{"formula": "gas-phase dissociation InBr3(SMe2) → InBr2(SMe2) + Br", "xc": "PBE0-D3(BJ)//ωB97X-D3(BJ)", "remark": "not checked against measurements", "bond dissociation energy at 0 K [eV]": 3.38}
{"formula": "gas-phase dissociation i-C4H10 → tBu + H", "case": "parent molecule: isobutane", "xc": "ωB97M-V//ωB97X-D3(BJ)", "remark": "not checked against measurements", "bond dissociation energy at 0 K [eV]": 4.04}
{"formula": "the gas-phase dissociation TaCl3Br2 → TaCl2Br2 + Cl", "xc": "B2GP-PLYP-D3(BJ)//ωB97X-D3(BJ)", "remark": "not checked against measurements", "bond dissociation energy at 0 K [eV]": 3.70}
{"formula": "the gas-phase dissociation AlFI2 → AlI2 + F", "xc": "B2GP-PLYP-D3(BJ)//ωB97X-D3(BJ)", "remark": "not checked against measurements", "bond dissociation energy at 0 K [eV]": 6.38}